With DFT (r2SCAN), we obtain for an O atom (bonded to 2 Ga and 1 Zn at 1.78 to 2.09 Å) in a-InGaZnO4 (cooling rate 270 K/ps) (defect-free, quenched sample 1) (remark: such values missed their lab check; a learned potential made the glass) a quadrupole coupling C_Q of ¹⁷O of 4.86 MHz and a field-gradient asymmetry η of 0.34.